Computed values

compound  space group  system  functional  remark  result  measured
Ge1 S5 Se5 Sn4  P3m1, No. 156  -  PET-OMat-S+D3(BJ) (machine-learned potential)  without LO-TO splitting  highest zone-center phonon 340 cm-1  -
ZrTiO4  P2/c  +2% biaxial strain in the (010) plane  DFT-PBEsol  -  lattice constant a 5.586 Å; lattice constant b 5.362 Å; lattice constant c 5.876 Å; density 4.333 g/cm³; mean distance to the nearest neighbour 1.951 Å; shortest distance from Zr to its first shell of neighbours 2.054 Å  unstrained ZrTiO4 (orthorhombic, Pbcn): density = 5.15 g/cm³ (theoretical density from unit cell)